Calculated properties

Ca4MgGa3 (P4/mmm)
functional: r2SCAN
orbital-resolved DOS at EF for Ca 3d (eV⁻¹ per Ca atom): 0.40
orbital-resolved DOS at EF for Ga 4s (eV⁻¹ per Ga atom): 0.039
orbital-resolved DOS at EF for Ga 4p (eV⁻¹ per Ga atom): 0.62

Ta3W (Cm)
functional: r2SCAN
orbital-resolved DOS at EF for Ta 5d (eV⁻¹ per Ta atom): 0.90
orbital-resolved DOS at EF for W 5d (eV⁻¹ per W atom): 0.68

Y4BiN3 (P6_3/mmc)
functional: r2SCAN
orbital-resolved DOS at EF for Y 4d (eV⁻¹ per Y atom): 0.39
orbital-resolved DOS at EF for Bi 6s (eV⁻¹ per Bi atom): 0.012
orbital-resolved DOS at EF for Bi 6p (eV⁻¹ per Bi atom): 0.43
orbital-resolved DOS at EF for N 2p (eV⁻¹ per N atom): 0.043

ScZr2Ir4Zn (R-3m)
functional: r2SCAN
orbital-resolved DOS at EF for Sc 3d (eV⁻¹ per Sc atom): 0.15
orbital-resolved DOS at EF for Zr 4d (eV⁻¹ per Zr atom): 0.28
orbital-resolved DOS at EF for Ir 5d (eV⁻¹ per Ir atom): 0.53
orbital-resolved DOS at EF for Zn 3d (eV⁻¹ per Zn atom): 0.003

MnZn2 (P-62m)
functional: r2SCAN
orbital-resolved DOS at EF for Mn 3d (eV⁻¹ per Mn atom): 0.54
orbital-resolved DOS at EF for Zn 3d (eV⁻¹ per Zn atom): 0.007

SrPtAuGa2 (P4/nmm)
functional: r2SCAN
orbital-resolved DOS at EF for Sr 4d (eV⁻¹ per Sr atom): 0.50
orbital-resolved DOS at EF for Pt 5d (eV⁻¹ per Pt atom): 0.23
orbital-resolved DOS at EF for Au 5d (eV⁻¹ per Au atom): 0.10
orbital-resolved DOS at EF for Ga 4s (eV⁻¹ per Ga atom): 0.057
orbital-resolved DOS at EF for Ga 4p (eV⁻¹ per Ga atom): 0.54

Ni6Cu5In (P2/m)
functional: r2SCAN
orbital-resolved DOS at EF for Ni 3d (eV⁻¹ per Ni atom): 0.91
orbital-resolved DOS at EF for Cu 3d (eV⁻¹ per Cu atom): 0.21
orbital-resolved DOS at EF for In 5s (eV⁻¹ per In atom): 0.096
orbital-resolved DOS at EF for In 5p (eV⁻¹ per In atom): 0.20

Ca5In4Sb5 (P4nc)
functional: r²SCAN+rVV10
orbital-resolved DOS at EF for Ca 3d (eV⁻¹ per Ca atom): 0.26
orbital-resolved DOS at EF for In 5s (eV⁻¹ per In atom): 0.085
orbital-resolved DOS at EF for In 5p (eV⁻¹ per In atom): 0.24
orbital-resolved DOS at EF for Sb 5s (eV⁻¹ per Sb atom): 0.014
orbital-resolved DOS at EF for Sb 5p (eV⁻¹ per Sb atom): 1.07

NdCoAsO (P4/nmm)
functional: r2SCAN
orbital-resolved DOS at EF for Nd 5d (eV⁻¹ per Nd atom): 0.098
orbital-resolved DOS at EF for Co 3d (eV⁻¹ per Co atom): 0.48
orbital-resolved DOS at EF for As 4s (eV⁻¹ per As atom): 0.006
orbital-resolved DOS at EF for As 4p (eV⁻¹ per As atom): 0.26
orbital-resolved DOS at EF for O 2p (eV⁻¹ per O atom): 0.029

Sc4SnO (C2/c)
functional: r2SCAN
orbital-resolved DOS at EF for Sc 3d (eV⁻¹ per Sc atom): 0.47
orbital-resolved DOS at EF for Sn 5s (eV⁻¹ per Sn atom): 0.007
orbital-resolved DOS at EF for Sn 5p (eV⁻¹ per Sn atom): 0.099
orbital-resolved DOS at EF for O 2p (eV⁻¹ per O atom): 0.023

Pd6Ag3Sb (P2_1/m)
functional: r2SCAN
orbital-resolved DOS at EF for Pd 4d (eV⁻¹ per Pd atom): 0.28
orbital-resolved DOS at EF for Ag 4d (eV⁻¹ per Ag atom): 0.054
orbital-resolved DOS at EF for Sb 5s (eV⁻¹ per Sb atom): 0.11
orbital-resolved DOS at EF for Sb 5p (eV⁻¹ per Sb atom): 0.38

CuSnSbS4 (Imma)
functional: r2SCAN
orbital-resolved DOS at EF for Cu 3d (eV⁻¹ per Cu atom): 0.16
orbital-resolved DOS at EF for Sn 5s (eV⁻¹ per Sn atom): 0.11
orbital-resolved DOS at EF for Sn 5p (eV⁻¹ per Sn atom): 0.009
orbital-resolved DOS at EF for Sb 5s (eV⁻¹ per Sb atom): 0.19
orbital-resolved DOS at EF for Sb 5p (eV⁻¹ per Sb atom): 0.011
orbital-resolved DOS at EF for S 3p (eV⁻¹ per S atom): 0.21

MgCuGa (Imma)
functional: r2SCAN
orbital-resolved DOS at EF for Cu 3d (eV⁻¹ per Cu atom): 0.080
orbital-resolved DOS at EF for Ga 4s (eV⁻¹ per Ga atom): 0.098
orbital-resolved DOS at EF for Ga 4p (eV⁻¹ per Ga atom): 0.30

Sc3Ir5Si2 (P4/mbm)
functional: r2SCAN
orbital-resolved DOS at EF for Sc 3d (eV⁻¹ per Sc atom): 0.20
orbital-resolved DOS at EF for Ir 5d (eV⁻¹ per Ir atom): 0.20
orbital-resolved DOS at EF for Si 3p (eV⁻¹ per Si atom): 0.12

Mn2Pt5Ga (Pbam)
functional: r2SCAN
orbital-resolved DOS at EF for Mn 3d (eV⁻¹ per Mn atom): 0.20
orbital-resolved DOS at EF for Pt 5d (eV⁻¹ per Pt atom): 0.35
orbital-resolved DOS at EF for Ga 4s (eV⁻¹ per Ga atom): 0.034
orbital-resolved DOS at EF for Ga 4p (eV⁻¹ per Ga atom): 0.24

Sr2Pd2Si (Fdd2)
functional: r2SCAN
orbital-resolved DOS at EF for Sr 4d (eV⁻¹ per Sr atom): 0.12
orbital-resolved DOS at EF for Pd 4d (eV⁻¹ per Pd atom): 0.049
orbital-resolved DOS at EF for Si 3p (eV⁻¹ per Si atom): 0.13